AlCOY (P63mc, no. 186)
functional: HSE06 hybrid DFT
cell volume per atom: 13.3 Å³/atom

C5GeSi5Sn (P3m1, no. 156), +1.6% (0001) biaxial strain
functional: PET-MAD-S 1.6 (machine-learned potential)
cell volume per atom: 13.0 Å³/atom

HgGa2Se4 (mercury selenogallate) (P-42m, no. 111)
functional: revTPSS
cell volume per atom: 26.2 Å³/atom

YNi4Ge (Cmmm)
functional: PET-OMat-S (machine-learned potential)
cell volume per atom: 14.0 Å³/atom

BiLaO2Te (I4mm, no. 107)
functional: r2SCAN meta-GGA
cell volume per atom: 21.3 Å³/atom

CSc4Se3 (Cmmm, no. 65)
functional: WC
cell volume per atom: 17.9 Å³/atom

YZrAl4 (F-43m)
functional: DFT-LDA
cell volume per atom: 17.9 Å³/atom

BGa4P5 (I-4m2, no. 119)
functional: GFN1-xTB (tight binding)
cell volume per atom: 20.3 Å³/atom